W on Si's site near the interface of SiO2 on Si(001) (model 3), 1.4 Å into the amorphous SiO2 from interface 2, at a site bonded to 4 O by HSE06 (remark: one site in one model; one charge is only metastable; includes a wider rearrangement of the stack; this method missed its lab check) => (0/-1) charge transition level above the Si VBM 1.86 eV, thermodynamic transition level (0/-1), energy below the conduction band minimum of Si -0.73 eV, 0/-1 trap level above the valence band edge of amorphous SiO<sub>2</sub> 5.92 eV, E<sub>c</sub> − E(0/-1), amorphous SiO<sub>2</sub> 1.55 eV